Computed values

* SrHfO3 (perovskite, 8 f.u. cell, 4 Ca in place of Sr), one quasi-random cell, stress-free, space group Pm: r2SCAN+rVV10 (remark: not checked against measurements) largest displacement of O from its ideal site 0.61 Å
* rutile-structured TiO2 with Ti-site co-substitution of 2 Zn and 4 Ta per 12-f.u. supercell, lowest arrangement found, stress-free, space group Cmm2: r2SCAN+rVV10 (remark: not checked against measurements) largest displacement of O from its ideal site 0.14 Å
* SrTiO3 (perovskite, 8 f.u. cell, 4 Ba in place of Sr), one quasi-random cell, (111) film at +2% biaxial strain, space group Cc: r2SCAN+rVV10 (remark: not checked against measurements; for one orientation of the dopants) largest displacement of O from its ideal site 0.06 Å
* Al-substituted perovskite SrTiO3 (1 Al_Ti + 1 H_i per 4 f.u.), minimum-energy configuration among those examined, symmetry P1, at zero applied stress: r2SCAN+rVV10 (remark: not checked against measurements) largest displacement of O from its ideal site 0.30 Å, mean bond length of H 0.975 Å, shortest bond of H 0.975 Å, effective coordination number of H 1
* perovskite SrTiO3 with 5 Hf for Ti in 8 formula units, one quasi-random cell, stress-free, space group P1: r2SCAN+rVV10 (remark: not checked against measurements) largest displacement of O from its ideal site 0.51 Å
* rutile-structured TiO2 with Ti-site co-substitution of 1 Bi and 1 Ta per 8-f.u. supercell, lowest-energy config. found, stress = 0, SG Cm: r2SCAN+rVV10 (remark: not checked against measurements) largest displacement of O from its ideal site 0.33 Å
* SrTiO3–SrSnO3 perovskite superlattice with (111) orientation, (m, n) = (3, 1) cation layers, stress σ = 0, space group C2/m: r2SCAN+rVV10 (remark: not checked against measurements) largest displacement of O from its ideal site 0.27 Å
* rutile TiO2 with 3 Ga for Ti and 3 Ta for Ti in 8 formula units, one quasi-random cell, stress-free, space group Imm2: r2SCAN+rVV10 (remark: not checked against measurements) largest displacement of O from its ideal site 0.04 Å
* SrTiO3–CaTiO3 perovskite superlattice with (111) orientation, 2 cation planes alternating with 2, P1 cell under zero external stress: r2SCAN+rVV10 (remark: not checked against measurements) largest displacement of O from its ideal site 0.42 Å
* perovskite-phase SrHfO3 with 2 gallium substituted for hafnium and 1 oxygen vacancy for every 8 formula units, lowest arrangement found, stress-free, space group Amm2: r2SCAN+rVV10 (remark: not checked against measurements) largest displacement of O from its ideal site 0.55 Å